Calculated properties

DFT-r2SCAN predicts that NiAs-type magnesium telluride (#194) (biaxially strained by +1.5% in the (0001) plane, cell otherwise fixed) has a lowest optical phonon at the zone centre (negative if imaginary) of 89.22 cm⁻¹, a mean electronic relative permittivity of 7.598, a long-wavelength refractive index (mean over directions) of 2.756 and a birefringence (extraordinary less ordinary index) of -0.001.
DFT-HSE06 gives tetragonal ordered ZrIn0.5Al0.5 (#123) a bulk modulus of 103 GPa.
M11-L gives tetragonal LaCoAl5 (#123) (P = 6 GPa) (remark: doubtful: the run may have ended in a false, metastable or unconverged electronic or spin state) a density of states within about 0.2 eV of the Fermi level of 0.252 states/eV per atom.
PBEsol+DMFT predicts that trigonal CrMoSi4C6 (#156) has a largest lasting moment of a d shell in the paramagnet of 1.598 μB and a largest instantaneous moment of a d shell of 2.341 μB.